{"compound": "clean (100) surface of TiN", "system": "surface Ti atom (bonded to 5 N, and to C of the adsorbate; 0.1 Å below the adsorbate-free surface's top heavy atom) beside intact adsorbed AlEt3, adsorbed at a surface density of 0.86 × 10¹⁴ per cm²", "method": "RPBE ΔSCF on r2SCAN+rVV10 geometries", "remark": "its lab check passed, but had no case like this; its calibration, in a metal, may not carry over", "core-level Ti 2p3/2 binding energy (from the Fermi level, calibrated to one measured line) [eV]": 454.78}
{"compound": "clean C54-TiSi2(001)", "system": "surface Ti atom (bonded to 8 Si, and to F of the adsorbate; level with the adsorbate-free surface's top heavy atom) beside intact adsorbed hexafluoroacetylacetone (enol), adsorbed at a surface density of 0.64 × 10¹⁴ per cm²", "method": "r2SCAN ΔSCF on r2SCAN+rVV10 geometries", "remark": "its lab check passed, but had no case like this; the thin slab distorts; the surface is metastable, as it has a lower form; its calibration, in a metal, may not carry over", "core-level Ti 2p3/2 binding energy (from the Fermi level, calibrated to one measured line) [eV]": 453.89}